Calculated properties

Q: What does r2SCAN+rVV10 give for ZrO2 (polar orthorhombic Pca2₁) doped with Ca on 3.12% of the cation sublattice and charge-balanced by vacancies on 1.56% of O sites ((111) thin film, in-plane biaxial strain +1%, one Zr31CaO63 quasirandom supercell, homogeneous ferroelectric switching with the path passing through the tetragonal polymorph) (remark: this method missed its lab check; real films switch at far lower fields)?
A: The forward intrinsic coercive field (maximum-slope estimate from the switching path) is 7.4 MV/cm and the ideal coercive field from the steepest point of the switching energy profile, backward is 5.0 MV/cm.

Q: What does DD-RSH-CAM give for a La substitutional on Sn in rutile SnO2 (remark: less sure for a partly filled d or f shell; a lower state may be missing; the carriers may be the host's own; a charge may not be stable; the host's gap may be too wide; this method missed its lab check)?
A: The E(+/0) - E_VBM is 0.99 eV and the E_CBM - E(+/0) is 3.15 eV.

Q: What does r2SCAN+rVV10 give for a free-standing (100) slab of nonpolar orthorhombic (Pbcn) Hf0.5Zr0.5O2 with 6 cation layers (indices for lattice parameters 4.9, 5.7 and 5.2 Å, cation planes alternately Hf and Zr, ε_biaxial = +1.5%, pristine surfaces) (remark: not checked against measurements)?
A: The bond length averaged over cation layer 1 as counted from each of the two surfaces is 2.016 angstrom, the bond length averaged over cation layer 2 as counted from each of the two surfaces is 2.092 angstrom and the bond length averaged over cation layer 3 as counted from each of the two surfaces is 2.094 angstrom.

Q: What does r2SCAN+rVV10 give for Mg-doped antipolar orthorhombic Pbca HfO2 with 3.12% Mg on the cation sites and 1.56% charge-compensating O vacancies on the O sites (in-plane cell vectors of the polar phase's (111) plane scaled by 0% biaxial strain, own orientation of lowest energy, one special quasi-random Hf31MgO63 cell)?
A: The ECN of Mg is 5.9, the average bond length lav of Mg is 2.131 angstrom, the ECN of Hf is 6.8, the average bond length lav of Hf is 2.133 angstrom, the ECN of O is 3.4 and the average bond length lav of O is 2.131 angstrom.

Task: estimate the DFT (r2SCAN) result for an O atom (bonded to 1 In and 2 Ga at 1.83 to 2.19 Å) in amorphous In-Ga-Zn oxide (In:Ga:Zn = 2:2:1) (defect-free, quenched sample 6) (remark: such values missed their lab check; a learned potential made the glass; the sign means little, as η is near 1).
Answer: NQCC C_Q for ¹⁷O -2.48 MHz and quadrupole asymmetry parameter η 0.98

Task: estimate the LAK on r2SCAN geometries result for an O atom (bonded to 1 In and 2 Zn; 2.85 Å from the defect) at interstitial H (charge +1; as a hydroxyl; nearest metals In at 2.8 Å, Zn at 2.9 Å, In at 3.0 Å, Zn at 3.0 Å and In at 3.1 Å) in amorphous InGaZnO4 of low density (5.24 g/cm³) (remark: such values missed their lab check; a learned potential made the glass; includes a lasting rearrangement of the glass).
Answer: NQCC C_Q for ¹⁷O 4.75 MHz

Task: estimate the ωB97X-D3(BJ) result for gaseous MoCl2(OEt)⁻ (quintet, anion of: dichloro(ethoxo)molybdenum).
Answer: Hirshfeld atomic charge of Mo 0.32 e, least positive Hirshfeld partial charge among the chlorine atoms -0.45 e, max. Hirshfeld charge on one Cl atom -0.43 e, stockholder (Hirshfeld) charge on the EtO ligand -0.44 e, integrated spin density on the Mo atom (Hirshfeld partitioning) 3.56 and minimum Cl atomic spin population (Hirshfeld) 0.12

Q: What does transition-state theory on optB88-vdW//r2SCAN+rVV10 give for tetrakis(ethylmethylamido)hafnium adsorbed on a full inhibitor layer of acetic acid (bound by AcOH → C2H3O2* + ½ H2; 7.4 per nm²), less one molecule per cell, on clean (110) surface of tungsten (1.48 nm² surface unit cell, gas-phase pressure of 10 Pa) (remark: not checked against measurements; with estimated vibrations)?
A: The log10 of the equilibrium site occupancy (fraction of sites) by the intact molecule at 250 °C, neglecting reactions is -9.9.